Computed values

Crystal & Space group & System & Theory & Remark & E$_{f}$ [eV] \\
\hline
MgAg5Zn2 & I4/mcm & neutral Zn-on-Mg antisite, 32-atom cell, from the pure elements & HSE06 & doubtful: it includes the strain energy of another functional's geometry & 0.27 \\